bromellite (BeO) by diffusion Monte Carlo on cohesion (with LDA's fixed nodes) -> cohesive energy by diffusion Monte Carlo 6.09 eV per atom; vs experiment: cohesive energy 281 kcal/mol, or 6.093 eV per atom (experimental atomization energy per formula unit)
Li1 O6 Os1 Sr3 [C2/c] by r2SCAN -> bulk modulus 101 GPa